Calculated properties

We ran DFT (PBEsol) on a vanadium-on-Ge substitution in monoclinic SrTiGeO5 (P2_1/c) (sublattice concentration 1/4) and found that its net spin magnetization integrated over the cell is 1 Bohr magnetons and its largest local magnetic moment (spin contribution) is 0.417 Bohr magnetons.

When a neutral missing Sn atom in cubic HfSn3C4 (P-43m) (cell size N_atoms = 32) is calculated with DFT (PBE), the net spin magnetization integrated over the cell is 2.028 Bohr magnetons and the largest local magnetic moment (spin contribution) is 0.132 Bohr magnetons.

We ran DFT (PBEsol) on a N-on-O substitution (site 4 of 5) in rhombohedral MgZn4O5 (R3m) (6.67% N substitution) and found that its net spin magnetization integrated over the cell is 1 Bohr magnetons and its largest local magnetic moment (spin contribution) is 0.420 Bohr magnetons.

When a neutral missing Ni atom in rutile-type NiF2 (cell size N_atoms = 24) is calculated with DFT (PBEsol) (remark: doubtful: the moment doesn't fit the electron count, so bands are partly filled on this k-mesh), the net spin magnetization integrated over the cell is 2.298 Bohr magnetons and the largest local magnetic moment (spin contribution) is 1.632 Bohr magnetons.

When a neutral missing Ba atom in tetragonal BaZrO3 (I4/mcm) (cell size N_atoms = 30) is calculated with DFT (PBE), the net spin magnetization integrated over the cell is 1.998 Bohr magnetons and the largest local magnetic moment (spin contribution) is 0.131 Bohr magnetons.

When a neutral missing N atom (next to 1 Al, 2 Ga and 1 Sc) in monoclinic ScGaAl2N4 (Pm) (cell size N_atoms = 32) is calculated with r²SCAN+D3(BJ)-ATM, the net spin magnetization integrated over the cell is 1 Bohr magnetons and the largest local magnetic moment (spin contribution) is 0.087 Bohr magnetons.

When a N-on-O substitution (next to 1 W) in tetragonal WMoO6 (P4cc) (sublattice concentration 1/24) is calculated with DFT (r2SCAN) (remark: doubtful), the net spin magnetization integrated over the cell is 1 Bohr magnetons and the largest local magnetic moment (spin contribution) is 0.545 Bohr magnetons.

When an In-on-Ni substitution in rhombohedral NiBr2 (R-3m) (25% In substitution) is calculated with PBE+D3(BJ), the net spin magnetization integrated over the cell is 5.016 Bohr magnetons and the largest local magnetic moment (spin contribution) is 1.253 Bohr magnetons.

We ran DFT (PBE) on an As-on-Se substitution in a sheet of BiSbSeTe2 (sublattice concentration 1/4) (remark: doubtful: the moment doesn't fit the electron count, so bands are partly filled on this k-mesh) and found that its net spin magnetization integrated over the cell is 0.686 Bohr magnetons and its largest local magnetic moment (spin contribution) is 0.092 Bohr magnetons.

When a Sb-on-Zr substitution in rhombohedral Zr3Ge3N8 (R3) (sublattice concentration 1/6) is calculated with DFT (PBE) (remark: doubtful: the moment doesn't fit the electron count, so bands are partly filled on this k-mesh), the net spin magnetization integrated over the cell is 0.779 Bohr magnetons and the largest local magnetic moment (spin contribution) is 0.178 Bohr magnetons.

When N substituting for Se in HfSe2 (P-3m1) (under -0.5% of biaxial strain in the (0001) plane, 25% N) is calculated with DFT (PBE) (remark: doubtful), the net spin magnetization integrated over the cell is 0.384 Bohr magnetons and the largest local magnetic moment (spin contribution) is 0.146 Bohr magnetons.

When a neutral missing Sc atom in trigonal ScInAl2N4 (P3m1) (cell size N_atoms = 32) is calculated with DFT (PBE) (remark: doubtful: the moment doesn't fit the electron count, so bands are partly filled on this k-mesh), the net spin magnetization integrated over the cell is 1.915 Bohr magnetons and the largest local magnetic moment (spin contribution) is 0.377 Bohr magnetons.